We ran DFT-PBE on RuReTa2Sb2 (I-42d, no. 122) and found that its magnetization M is 0.00 μB per atom.
When Ni4MnTh (Cmmm, no. 65) is calculated with DFT (r2SCAN), the ferromagnetic stabilization energy relative to the lowest competing magnetic order is 60 meV per magnetic atom.